Crystal & Space group & Case & Method & Remark & Result \\
\hline
RuMg$_{2}$LiH$_{7}$ (10$\bar{1}$0) & P6$_{3}$/mmc, no. 194 & outermost layer Mg$_{2}$H$_{3}$, subsurface 4 H & DFT-r2SCAN & - & calculated gap at face 3.28 eV \\
Sc$_{2}$ZnO$_{4}$ & Fd$\bar{3}$m, no. 227 & zinc vacancy, in the growth that favours it most & r2SCAN with HSE06 band edges & - & formation energy with Fermi level at valence band top (charge +4) 2.57 eV; formation energy with Fermi level at valence band top (charge +3) 2.88 eV; formation energy with Fermi level at valence band top (charge +2) 3.35 eV; formation energy with Fermi level at valence band top (charge -1) 5.97 eV; formation energy with Fermi level at valence band top (charge -2) 7.02 eV \\
Zn$_{2}$CdMg$_{2}$Te$_{5}$ & I$\bar{4}$m2, no. 119 & lithium atom occupying a cadmium lattice site & r2SCAN+rVV10 with HSE06 band edges & further charges may be stable & transition level above valence band (0/-1) 0.22 eV; transition level below conduction band (0/-1) 2.11 eV \\
chalcopyrite SnBeAs$_{2}$ & I$\bar{4}$2d, no. 122 & lithium atom occupying a beryllium lattice site & r2SCAN with HSE06 band edges & - & transition level above valence band (0/-1) 0.03 eV; transition level below conduction band (0/-1) 1.31 eV \\